{"formula": "IrPtSi", "sg": "F-43m, cubic", "xc": "BLYP", "heat of formation [eV per atom]": -0.5}